{"compound": "Li₄GaBSb₂", "space_group": "R3̄m, No. 166", "method": "DFT (PBE)", "a-axis lattice constant [angstrom]": 4.615, "unit-cell parameter c [angstrom]": 44.97, "mass density [g cm⁻³]": 4.226, "mean nearest-neighbour distance [angstrom]": 2.707, "minimum first-shell distance around Sb [angstrom]": 2.672, "largest Sb–ligand distance in the first coordination shell [angstrom]": 3.306}
{"compound": "LiAuO", "space_group": "Fddd, No. 70", "system": "-1.5% [100] uniaxial strain", "method": "DFT (PBE)", "a-axis lattice constant [angstrom]": 7.460, "cell length b [angstrom]": 8.714, "unit-cell parameter c [angstrom]": 9.834, "mass density [g cm⁻³]": 9.140, "mean nearest-neighbour distance [angstrom]": 1.999, "minimum first-shell distance around Au [angstrom]": 2.093}